Computed values

Mo2Mn4GaAl (R-3m) was studied in r2SCAN, where its magnetic moment per atom equals 1.35 μB/atom.
Within r2SCAN, AlLi<sub>2</sub>NaH<sub>6</sub> (R3, rhombohedral) is found to have an average volume per atom of 9.5 Å3/atom.
Within r2SCAN, RhBO<sub>3</sub> (R-3c, rhombohedral) is found to have a theoretical density of 5.96 g/cm³, a signed distance to the hull of all other phases (positive above) of -39 meV per atom and a crystal binding energy relative to isolated atoms of 5.79 eV per atom.
Pa<sub>3</sub>Ge (Pm-3m, cubic) was studied in r2SCAN, where its elastic shear modulus equals 59 GPa and its Young modulus equals 152 GPa.
double perovskite UMnSr<sub>2</sub>O<sub>6</sub> was studied in r2SCAN, where its formation energy equals -3.11 eV per atom.
YMnFe2Co2 (Imm2) was studied in r2SCAN, where its largest atom-resolved magnetic moment equals 3.86 μ_B, its magnetization equals 1.57 T, its modulus of the electron spin polarization P(E<sub>F</sub>) equals 40 % and its magnetic energy difference ΔE = E<sub>other</sub> − E<sub>FM</sub> (lowest-energy other order) equals 166 meV per magnetic atom.
Within r2SCAN, Sc<sub>2</sub>Gd<sub>2</sub>Ba<sub>3</sub>O<sub>9</sub> (R32, rhombohedral) is found to have a calculated E<sub>g</sub> (direct) of 3.57 eV.
Within r2SCAN, ScCo3BeB (P6/mmm) is found to have a formation energy of -0.34 eV per atom.